PET-OMat-S (machine-learned potential) predicts that Rh2ZnIn (P4/mmm) ((110) in-plane biaxial strain of -1%) has a volume of 15.2 Å³ per atom.
PET-OMat-S (machine-learned potential) gives Ta3ZrTi2N6 (P4/mmm) a volume of 10.7 Å³ per atom.